Computed values

formula; method; remark; conduction-band offset (In0.75Al0.25P minus Zn0.9375Mg0.0625Se) [eV]
ZnxMg1−xSe (x = 0.9375)/InxAl1−xP (x = 0.75) heterostructure (substrate: In0.75Ga0.25P(110)); HSE06 + SOC; this method failed a lab check: barrier for electrons; 0.166